Simulation summary

Within the study of a defect (r²SCAN, against HSE06's band edges), interstitial F in tetragonal BeSiN₂ [P4₁2₁2, No. 92] is found to have a defect formation energy at mid-gap under the most favorable growth conditions of 4.03 eV and an E_f(F_i) at EF = E_VBM + Eg/2 with μ_F at its elemental value of -0.32 eV.

Interstitial H in trigonal Li₂Ca₂Sn₂Te₅ [P-3m1, No. 164] was studied in the study of a defect (r²SCAN, against HSE06's band edges), where its defect formation energy at mid-gap under the most favorable growth conditions equals 1.65 eV.

Ge incorporated on the As sublattice in monoclinic As₂O₃ [P2₁, No. 4] was studied in the study of a defect (r²SCAN+rVV10, against HSE06's band edges), where its defect formation energy at mid-gap under the most favorable growth conditions equals 1.35 eV.

Pb incorporated on the Bi sublattice in orthorhombic BaBi₂S₄ [Pnma, No. 62] was studied in the study of a defect (r²SCAN, against HSE06's band edges), where its defect formation energy at mid-gap under the most favorable growth conditions equals 0.10 eV.

Within the study of a defect (r²SCAN, against HSE06's band edges), interstitial Na in BeO [P63mc] is found to have a defect formation energy at mid-gap under the most favorable growth conditions of 6.58 eV and an E_f(Na_i) at EF = E_VBM + Eg/2 with μ_Na at its elemental value of 6.58 eV.

Within the study of a defect (r²SCAN, against HSE06's band edges), N incorporated on the O sublattice in cubic Cd₂TiO₄ [Fd-3m, No. 227] is found to have a defect formation energy at mid-gap under the most favorable growth conditions of 3.25 eV.

Within the study of a defect (r²SCAN+rVV10, against HSE06's band edges, with one trapped carrier's self-interaction removed), Na on Cd's site in Cd4(BH4)I7 [P3m1] is found to have a defect formation energy at mid-gap under the most favorable growth conditions of 1.31 eV.

Within the study of a defect (r²SCAN+rVV10, against HSE06's band edges, with one trapped carrier's self-interaction removed), S incorporated on the Cl sublattice in triclinic RbKPbSnBr₂Cl₄ [P-1, No. 2] is found to have a defect formation energy at mid-gap under the most favorable growth conditions of 0.07 eV.

Interstitial Na in forsterite (Mg₂SiO₄) was studied in the study of a defect (r²SCAN, against HSE06's band edges, with one trapped carrier's self-interaction removed), where its defect formation energy at mid-gap under the most favorable growth conditions equals 0.89 eV and its E_f(Na_i) at EF = E_VBM + Eg/2 with μ_Na at its elemental value equals 0.43 eV.

Within the study of a defect (r²SCAN, against HSE06's band edges), interstitial Ru in SrNdAlGeO6 [C2/c] is found to have a defect formation energy at mid-gap under the most favorable growth conditions of 8.10 eV and an E_f(Ru_i) at EF = E_VBM + Eg/2 with μ_Ru at its elemental value of 8.10 eV.

Sb incorporated on the Te sublattice in monoclinic Zn₂Al₂Te₅ [P2₁, No. 4] was studied in the study of a defect (r²SCAN, against HSE06's band edges, with one trapped carrier's self-interaction removed), where its defect formation energy at mid-gap under the most favorable growth conditions equals 0.69 eV.

Within the study of a defect (r²SCAN, against HSE06's band edges), interstitial H in monoclinic Na₂Cu₂MgZnTe₄ [P2₁/m, No. 11] is found to have a defect formation energy at mid-gap under the most favorable growth conditions of 1.12 eV.

Within the study of a defect (r²SCAN+rVV10, against HSE06's band edges), interstitial H in tetragonal Be₃Si₃B₂As₈ [P-4, No. 81] is found to have a defect formation energy at mid-gap under the most favorable growth conditions of 1.74 eV.

Within the study of a defect (r²SCAN+rVV10, against HSE06's band edges), a Se vacancy in rhombohedral Sr₃MgZnAs₂Se₂ [R3m, No. 160] is found to have a defect formation energy at mid-gap under the most favorable growth conditions of 1.65 eV.

Within the study of a defect (r²SCAN, against HSE06's band edges), interstitial H in Cu2AlBTe4 [I-4] is found to have a defect formation energy at mid-gap under the most favorable growth conditions of 0.81 eV.

Te on I's site in ZnI2 [P1] was studied in the study of a defect (r²SCAN+rVV10, against HSE06's band edges, with one trapped carrier's self-interaction removed), where its defect formation energy at mid-gap under the most favorable growth conditions equals 0.28 eV.